Within r2SCAN+rVV10, the reaction Ru(tmm)(CO)3 → C7H5O3Ru* + H* (by C-H scission; Ru(tmm)(CO)3 = tricarbonyl(trimethylenemethane)ruthenium) at a full inhibitor layer of acetylacetone (enol) (bound by Hacac → C5H7O2* + ½ H2; 2.7 per nm²), less one molecule per cell, on bare W(110) surface (1.48 nm² cell) is found to have a Bader charge of the reacting C atom at the transition state of -0.64 e and a Bader charge of the reacting H atom at the transition state of -0.12 e. The reaction Zr-O + H2O → Zr-OH + H-O of one molecule with one Zr-O bond in vitreous ZrSiO₄ (at one 2.23 Å bond picked as typical, with the attacked Zr bonded to 7 O, and the leaving O to 4 Zr at angles of 97°, 109° and 140° to the bond) was studied in rev-vdW-DF2 on r2SCAN+rVV10 geometries (remark: not checked against measurements; a learned potential made the glass; other bonds change too; the search is unsure in glasses with a metal), where its energy of the molecule beside the bond before it reacts (relative to the free gas and the empty glass) equals -0.53 eV. Within transition-state theory on r2SCAN+rVV10, MoCl5 adsorbed on a full inhibitor layer of acetylacetone (enol) (bound by Hacac + NH2* → C5H7O2* + NH3; 3.4 per nm²), less one molecule per cell, on amorphous Si₃N₄ surface with 4.3 NH₂ nm⁻² and 4.3 NH nm⁻² (1.16 nm² cell) (remark: not checked against measurements; one patch of a glass that a learned potential made; the slab has a lower form; with estimated vibrations) is found to have a Arrhenius activation energy of molecular desorption (400 °C) of 1.46 eV, a log10 of the prefactor of molecular desorption in s⁻¹ (400 °C) of 19.1, a log10 of the rate constant of molecular desorption in s⁻¹ (250 °C) of 4.9, a log10 of the rate constant of molecular desorption in s⁻¹ (400 °C) of 8.1 and a log10 of the rate constant of molecular desorption in s⁻¹ (550 °C) of 10.1. the reaction Ti(CH3CH(CH3)O)N* → TiN* + CH3CH(CH3)O* on N/Ti-terminated TiN(100) was studied in optB88-vdW//rev-vdW-DF2 (remark: this method puts whole depositions too far uphill), where its reaction energy (each species adsorbed separately) equals 1.17 eV. CCC(CH2)CO adsorbed on Ru(10-15) was studied in r2SCAN+rVV10//rev-vdW-DF2 (remark: the same calculation in rev-vdW-DF2 missed its lab check), where its formation energy (against CH4(g), H2O(g) and H2(g)) equals 5.45 eV. Within harmonic transition-state theory on rev-vdW-DF2, the surface step SiIOC(CH₃)(CHC(CH₃)(O))* → acac* + SiI* on the Co/Si-terminated CoSi(100) surface (acac: acetylacetonate) (remark: this method missed its lab check on barriers; close to its periodic image, so may depend on the cell's size; the saddle has no imaginary mode on a rigid slab; the barrier may be too low, as DFT didn't follow the whole path) is found to have a log10 of the forward rate constant in s⁻¹ (200 °C) of 3.3, a log10 of the forward rate constant in s⁻¹ (300 °C) of 5.0 and a log10 of the forward rate constant in s⁻¹ (400 °C) of 6.2. Within PBE0-D3(BJ)/SMD//B3LYP-D4 with 12 explicit outer waters, the aqueous equilibrium [Sc(H2O)7]³⁺ + NH3 ⇌ [Sc(NH3)(H2O)7]³⁺ (remark: the same calculation in ωB97M-V/SMD missed its lab check; the method's mean absolute error on like measurements is 2.2 log units) is found to have a log10 of the binding constant at 25 °C of -0.2. Within HSE06 on r2SCAN geometries, a Zn atom (neighbours O at 1.88, 1.91 and 1.95 Å; nearest metal Ga at 2.97 Å; 4.56 Å from the defect) at an O vacancy (charge +1; the missing O was bonded to 1 In, 2 Ga and 1 Zn; nearest metals Ga at 1.9 Å, Ga at 2.1 Å, In at 2.3 Å, Zn at 2.5 Å and Ga at 2.9 Å) in low-density amorphous structure of InGaZnO₄ at 4.75 grams per cubic centimetre (remark: not checked against measurements; a learned potential made the glass; the isotropic part lacks core polarization; this form is never the stable one in HSE06) is found to have an isotropic ⁶⁷Zn hyperfine coupling of 27.9 MHz, a principal ⁶⁷Zn hyperfine value (smallest in size) of 26.9 MHz, a principal ⁶⁷Zn hyperfine value (middle in size) of 27.5 MHz and a principal ⁶⁷Zn hyperfine value (largest in size) of 29.2 MHz. Mn_2/ML-WS₂ (ML = monolayer) (unreacted with the surface) was studied in r2SCAN+rVV10 (remark: this method missed its lab check; rests on an intact structure that is metastable against reacting with the surface; the heaped form may be barely stable, or a saddle; its magnetic state differs between methods), where its energy of the heaped or upright form less the flat-lying form equals 0.58 eV. Within RPBE + Boltzmann transport with electron-phonon scattering, L12 Ni₃Sn (remark: the same calculation in r2SCAN missed its lab check) is found to have a phonon-limited resistivity at 295 K of 38.0 μΩ cm and an electron mean free path at 295 K, as ρλ over the phonon-limited resistivity of 9.36 nm. Within HSE06, C on O's site in a stack of orthorhombic Hf0.5Zr0.5O2 between W(001) electrodes with 6.0 more O per nm² (in the electrode's outer plane at interface 1, at a site bonded to 1 W + 2 Zr, 7.5×10¹³ per cm²) (remark: one site in one model; the defect moves or rebonds away from this site) is found to have a Bader charge of the C atom of -1.47 e. Within r2SCAN-D4/SMD//B3LYP-D4, aqueous Si-C bond breaking with water as the reactant (SiF₃-CH(SiH₃)₂ cluster for SiC or SiCO) (3 further explicit waters, in pure water, associative path) (remark: this method missed its lab check; the change with temperature is unreliable) is found to have a log10 of the Eyring rate per bond in s⁻¹ (80 °C, in pure water) of -7.4 and a log10 of the Eyring rate per bond in s⁻¹ (160 °C, in pure water) of -5.2. Within HSE06 ΔSCF on r2SCAN geometries, an In atom (with a share of the trapped electrons; neighbours O at 2.16, 2.23, 2.27, 2.31 and 2.44 Å; nearest metal Zn at 2.71 Å; 1.89 Å from the defect) at an O vacancy (charge 0; the missing O was bonded to 2 In and 1 Zn; nearest metals Zn at 1.7 Å, In at 1.9 Å, In at 2.1 Å, In at 3.3 Å and Zn at 3.5 Å) in amorphous multicomponent oxide with In, Ga and Zn cations in a mole ratio of 2:1:3 (remark: not checked against measurements; a learned potential made the glass; it may ionize in a larger cell) is found to have a core-level In 3d binding-energy shift (relative to its element's mean in the defect-free film) of -0.47 eV. Within HISS, O-deficient site (V_O) with 2 F added, close to the a-Al₂O₃/a-SiO₂ interface (1.2 Å into the amorphous Al2O3 from interface 1) (remark: one site in one model; includes a wider rearrangement of the stack; not checked against measurements) is found to have a binding energy (positive if bound) relative to 2 free F atoms (charge 0 before and after) of 13.43 eV and a binding energy (positive if bound) relative to 2 free F atoms (Fermi level at the CBM of amorphous Al2O3) of 13.43 eV. Within r2SCAN-D4//PBE0-D3(BJ), the gas-phase reaction GeCl3(NHMe) → GeHCl3 + HN=CH2 (remark: not checked against measurements) is found to have a reaction enthalpy at 298 K of 135.2 kJ/mol. Within r2SCAN, Gd on Si's site in diamond cubic Si [Fd-3m] (charge +1, Gd relaxed off the site) is found to have a distance from Gd to Si (the 2 nearest Si among the neighbors of Gd and of its starting site) of 2.69 Å, a stretching force constant between Gd and Si (the 2 nearest Si among the neighbors of Gd and of its starting site) of 6.6 eV/Å², a distance from Gd to Si (the 3rd to 4th nearest Si among the neighbors of Gd and of its starting site) of 2.87 Å and a stretching force constant between Gd and Si (the 3rd to 4th nearest Si among the neighbors of Gd and of its starting site) of 4.8 eV/Å². Within r2SCAN+rVV10, an isolated Ru adatom on Cu(100) covered with 0.25 ML of Cl (remark: not checked against measurements; it may sink or react before it hops; the added element's arrangement is assumed) is found to have a hopping diffusion barrier in the easiest direction of 0.456 eV. the gas-phase dissociative ionization e⁻ + TaCl2Br → TaCl2 + Br⁺ + 2 e⁻ was studied in ωB97M-V//ωB97X-D3(BJ) (remark: not checked against measurements; a ground state's spin is unsure), where its thermochemical threshold energy at 0 K equals 15.75 eV. Within r2SCAN+rVV10, orthorhombic (oIII, Pca2_1) HfO₂ with 1.56% of its oxygen sites left vacant without charge compensation ((111) film at 0% biaxial strain, Hf32O63 cell, uniform polarization reversal with oxygen crossing the cation planes, through Pbcm) (remark: not checked against measurements) is found to have a switching barrier of 163.5 meV per formula unit, an energy of the reversed state relative to the start, with the dopants left in place of 0.0 meV per formula unit, a spontaneous polarization (half the charge switched along c) of 67.5 μC/cm² and a spontaneous polarization (normal to the film) of 39.4 μC/cm². A defect pair of a H interstitial defect and a Se vacancy in 2H-tungsten(IV) selenide (2H polytype, at the measured lattice, charge +1, C3v symmetry, atom: the defect's H, with 3 W as neighbours) was studied in r2SCAN, where its single-atom (Einstein) wavenumber (stiffest axis, with all other atoms held) equals 1042 cm-1, its single-atom (Einstein) wavenumber (middle axis, with all other atoms held) equals 820 cm-1 and its single-atom (Einstein) wavenumber (softest axis, with all other atoms held) equals 809 cm-1. Within r2SCAN, HfO₂:Gd (12.5 cat%) in the monoclinic P21/c phase with compensating V_O on 3.12% of sites (clamped to the polar phase's (001) plane at +2% biaxial strain, in its own lowest orientation, one quasi-random Hf28Gd4O62 cell) (remark: not checked against measurements) is found to have a mean static permittivity (at fixed strain) of 17.9, a static permittivity normal to the film (at fixed strain, with its long axis in the film's plane and its twofold axis in the film's plane) of 19.9, a mean optical permittivity of 4.44, a lowest principal static permittivity (at fixed strain) of 15.6, a middle principal static permittivity (at fixed strain) of 18.1 and a highest principal static permittivity (at fixed strain) of 19.9. an antiparallel bilayer of GaSe-type AlTe on InSe in AbbA BaaB stacking (sites lettered from the bottom, anions in capitals, strained to a common lattice) was studied in rev-vdW-DF2 with spin-orbit coupling (remark: not checked against measurements), where its calculated band gap equals 0.93 eV. Within RPBE//r2SCAN+rVV10, the reaction HCl(g) → Cl(surface) + 1/2 H2(g) on Cl-covered Al(100) at a coverage of 0.8 Cl atoms/nm², starting from the clean surface (1.27 nm² cell) (remark: r2SCAN+rVV10 missed its lab check) is found to have a mean reaction energy (from zero up to this coverage) of -0.85 eV. Within RPBE, V_La on La-terminated C15-Al₂La(331) (ideal cut, lowest-energy termination) (remark: not checked against measurements; this ideal face wouldn't be stable in equilibrium) is found to have an effective formation energy (against the bulk, stoichiometric crystal at 300 °C) of 0.96 eV.